Calculated properties

Pd5CuAu4 in P4/mmm was studied in r²SCAN, where its optical absorption per unit volume of a small spherical particle in water between 400 and 700 nm equals 20 μm²/μm³ and its optical absorption per unit volume of a small spherical particle in water between 700 and 1350 nm equals 5.1 μm²/μm³.

SrTeO₄ (strontium tellurate) in I4₁/a was studied in r²SCAN, where its computed energy band gap equals 3.14 eV.

ZnCr₂O₆ in C2/m was studied in r2SCAN+U, where its ⟨q_Bader⟩(Zn) equals 1.46 e, its ⟨q_Bader⟩(Cr) equals 2.15 e and its ⟨q_Bader⟩(O) equals -0.96 e.

Within r²SCAN, Sc3MgNi in P21/m is found to have a mean Sc Bader volume of 17.6 Å³, a mean Mg Bader volume of 30.8 Å³ and a mean Ni Bader volume of 25.0 Å³.

Ba₂BiPaO₆ in Fm3̄m was studied in r2SCAN with spin–orbit coupling, where its spin-orbit-induced spin splitting in the valence band equals 0.00 meV, its valence-band spin-splitting coefficient α equals 0.00 eV Å, its energy separation of the spin-split conduction bands equals 0.00 meV and its conduction band spin splitting parameter αc equals 0.00 eV Å.

Within r²SCAN, Li3Ca2PaSe6 in C2/m is found to have an energy above the convex hull of 0.0 meV per atom, an atomisation energy per atom of 4.33 eV/atom, a ρ of 4.70 g/cm³ and a DFT+SOC formation energy of -1.798 eV/atom.

Within r2SCAN with spin–orbit coupling, C₁₆H₂₀BrN in P2₁ is found to have a spin-orbit-induced spin splitting in the valence band of 2 meV and an energy separation of the spin-split conduction bands of 0.00 meV.

Ba₃ScZr₂O₉ in P3̄m1 was studied in r²SCAN, where its magnitude of CQ(Zr) equals 0.178 MHz and its Zr NQR frequency ν_NQR (highest line) equals 0.053 MHz.

Within r2SCAN+U+rVV10, Cs₂CaVCl₆ in Fm3̄m is found to have a per-atom electron population of the occupied Cs(5p) states of 6.0, an occupied Cs 5p band center relative to the valence band maximum of -7.84 eV, a per-atom electron population of the occupied V(3d) states of 3.6, an occupied V 3d band center relative to the valence band maximum of -0.95 eV, a per-atom electron population of the occupied Cl(3p) states of 5.7 and an occupied Cl 3p band center relative to the valence band maximum of -3.31 eV.

NaVO2F2 in P21 was studied in r²SCAN, where its elastic stiffness C46 equals 1.4 GPa.

Ag2Au3Sn2 in C2/m was studied in r²SCAN, where its formation energy per atom equals -0.01 eV/atom.

AgCuOsCl6 in P-31c was studied in r²SCAN, where its magnitude of the Cu spin magnetic moment with spin-orbit coupling equals 0.31 μB and its magnitude of the Os spin magnetic moment with spin-orbit coupling equals 0.78 μB.